Relaxed structures from a DFT study of Ruddlesden-Popper Sr3Ti2O7 with 2 Pb for Sr in 2 formula units; lowest arrangement found, stress-free

They can include metastable forms, forms that only their symmetry keeps from distorting, and reference structures, such as a clean host or a free molecule. Many lattices were held, and may come from another functional. Learned potentials proposed many of the starting structures, and made any amorphous part.

A crystal, started in the Ruddlesden–Popper n = 2 structure (PbSr2Ti2O7), relaxed in PBEsol with the lattice free:
{"group": "P-1", "cell": {"a": 5.506, "b": 5.522, "c": 10.536, "alpha": 91.41, "beta": 104.03, "gamma": 90.52}, "sites": [["O", "2i", 0.0642, 0.1915, 0.6196], ["O", "2i", 0.0677, 0.0256, 0.1781], ["O", "2i", 0.1019, 0.5273, 0.1911], ["O", "2i", 0.2605, 0.2674, 0], ["O", "2i", 0.4021, 0.4956, 0.8002], ["O", "2i", 0.4046, 0.2472, 0.3866], ["O", "2i", 0.4322, 0.002, 0.8149], ["Pb", "2i", 0.0429, 0.7629, 0.6222], ["Sr", "2i", 0.2496, 0.7495, 0.9985], ["Sr", "2i", 0.433, 0.757, 0.3683], ["Ti", "2i", 0.1537, 0.2514, 0.8104], ["Ti", "2i", 0.3499, 0.2501, 0.1938]]}
